Calculated properties

At the r²SCAN+rVV10 level, AgLuSe2 (space group P3m1) shows a volume per atom of 25.0 Å3/atom.
According to r²SCAN+rVV10, KLiBe2F6 (space group P1) has a lowest Γ-point optical vibrational wavenumber of 54 cm-1 and a highest zone-centre vibrational frequency including the LO shift of 1023 cm-1.
At the r2SCAN meta-GGA level, trigonal V2CrOs2Si (space group P-3m1) shows a net magnetization of 0.02 μB per atom.
At the r2SCAN meta-GGA level, trigonal Ti2Hg5C (space group P-3m1) shows a volumetric mass density of 12.11 g/cm^3, an E_compound − E_competing phases of 32 meV/atom, an E_coh of 2.73 eV atom⁻¹ and a density of states at the Fermi level of 0.56 per eV per atom.
According to r2SCAN meta-GGA, Mg2RhB6 (space group Cmmm) has a net magnetization of 0.00 μB per atom.
According to HSE06 hybrid DFT, rhombohedral SrMgGe2O6 (space group R3) has an E_f of -2.16 eV atom⁻¹.
At the HSE06 hybrid DFT level, tetragonal K2HgF4 (space group I4/mmm) shows a calculated E_gap of 3.58 eV.
According to r²SCAN, for the best-conducting or the mean polarisation, rhombohedral SrNiCuSi (space group R3m) has a lowest plasmon energy for the electric field along the most conductive direction or averaged over directions of 12.70 eV.